With HISS, we obtain for RuTlTeO<sub>6</sub> [P312] a calculated band gap of 0.00 eV.

Calculations on a neutral Ge vacancy (site 3 of 3) in HfMn6Ge6 [P6/mmm] (39-atom cell) with r²SCAN yield an avg. 1NN radial relaxation around the defect (+ outward, − inward) of 0.012 Å and a maximum atomic displacement in the host lattice of 0.485 Å.

With LDA, we obtain for the (11-20) surface of MgHf2C [R-3m] (9.8 Å film) (remark: doubtful: it includes the strain energy of another functional's geometry) an E<sub>surf</sub> of 2.29 J m-2.

With PBEsol, we obtain for a (100)-oriented surface of Nb<sub>7</sub>Ru [I4/mmm] (11.4 Å thick film) a calculated band gap of 0.00 eV.

Calculations on Cs<sub>2</sub>AgRhF<sub>6</sub> [Fm-3m] with PBEsol yield a bulk modulus B<sub>0</sub> of 52 GPa.

Calculations on a (100)-oriented surface of La<sub>6</sub>AgIn<sub>5</sub> [Cmmm] (8.2 Å thick film) with PBEsol yield a work function Φ of 3.35 eV.

With HSE03, we obtain for a (11-20)-oriented surface of Cr<sub>2</sub>C (dichromium carbide) [R-3m] (4.1 Å thick film) a work function Φ of 4.01 eV.

Calculations on a (10-10)-oriented surface of Li<sub>3</sub>CeSb<sub>2</sub> [P-3m1] (15.7 Å thick film) with HSE06 yield a highest spin moment of any atom of 0.993 μ_B.

With LDA, we obtain for a (001)-oriented surface of Ti<sub>2</sub>RhS<sub>4</sub> [C2/m] (10.4 Å thick film) a D(E) averaged from about 0.2 eV below to about 0.2 eV above E<sub>F</sub> of 0.560 states/eV per atom.

Calculations on a neutral Pb vacancy defect (VPb) (site 1 of 2) in Pb<sub>6</sub>Se<sub>5</sub>Te [C2/m] (36-atom simulation cell, with respect to the elemental phases) with MACE-MPA-0 (machine-learned potential) yield a defect formation enthalpy ΔH<sub>f</sub> of 1.61 eV.

Calculations on LaCo2SiN [Cmcm] with PBEsol yield a net magnetization of 0.15 μB per atom.

Calculations on Mg<sub>4</sub>YPt<sub>2</sub> [P4<sub>2</sub>/mnm] with PBEsol yield a formation enthalpy of -0.63 eV/atom.

Calculations on Ge substituting for C in Sc2C [P-3m1] (5.56% Ge) with r²SCAN yield a D(E) averaged from about 0.4 eV below to about 0.4 eV above E<sub>F</sub> of 0.756 states/eV per atom.

Calculations on a (001)-oriented surface of Hf<sub>2</sub>Au<sub>3</sub> [P4/nmm] (14.9 Å thick film) with LDA (remark: doubtful: it includes the strain energy of another functional's geometry) yield an E<sub>surf</sub> of 2.98 J m-2.

Calculations on a neutral Al-on-P antisite defect (AlP) (site 5 of 6) in In<sub>6</sub>AlP<sub>6</sub>Sb [R3m] (42-atom supercell) with PBEsol (remark: doubtful: it relaxed to a cell whose proportions differ from the given one's by over 8%) yield a total spin moment per cell of 1.111 μ_B and a highest spin moment of any atom of 0.166 μ_B.

In experiments on PbO2 (β, P42/mnm), the optical gap is 1.7 eV. With PBE0, we obtain for alpha-plumbic oxide [Pbcn] (remark: doubtful) a calculated widest band gap in the vicinity of the Fermi level of 0.822 eV and a calculated energy separation between the highest filled and lowest empty states of 0.822 eV.

Calculations on a neutral Te vacancy defect (VTe) in In<sub>2</sub>SbTe [P4/mmm] (32-atom supercell) with PBEsol yield a D(E) averaged from about 0.4 eV below to about 0.4 eV above E<sub>F</sub> of 0.412 states/eV per atom.

Calculations on Mn3Ga2Al [P2/m] with r²SCAN yield a net magnetization of 1.42 μB per atom.

Calculations on Ge incorporated on the C sublattice (GeC) (next to 6 Cr) in TaCrGaC [P-3m1] (1 in every 8 substituted) with r²SCAN yield a spin polarisation near the Fermi level of 31.57 %, a total spin moment per cell of 16.14 μ_B and a highest spin moment of any atom of 2.463 μ_B.

With r²SCAN+rVV10, we obtain for Bi substituting for Si in Hf3Si2 [P4/mbm] (1 in 12) a substitutional energy of 2.44 eV.

Calculations on CuAuSn8 [C222] with r²SCAN yield a D(E) averaged from about 0.4 eV below to about 0.4 eV above E<sub>F</sub> of 0.411 states/eV per atom and an enthalpy of mixing ΔH<sub>mix</sub> from the Ccce end members AuSn<sub>4</sub> and CuSn<sub>4</sub> of 3.665 meV/atom.

With vdW-DF3-opt2, we obtain for V<sub>3</sub>Mn [Pm-3n] a D(E) averaged from about 0.4 eV below to about 0.4 eV above E<sub>F</sub> of 1.127 states/eV per atom.

Calculations on Ag incorporated on the Zn sublattice (AgZn) in ZnMn<sub>3</sub>O<sub>7</sub> [R-3] (1 in every 4 substituted) with r²SCAN+rVV10 (remark: not the ground state; doubtful: it includes the strain energy of another functional's geometry) yield a substitutional energy of 4.07 eV.

With PBEsol, we obtain for In incorporated on the Ge sublattice (InGe) (site 1 of 3) in Ca<sub>2</sub>Ir<sub>3</sub>NiGe<sub>4</sub> [C222] (1 in every 12 substituted) a substitutional energy of 0.80 eV.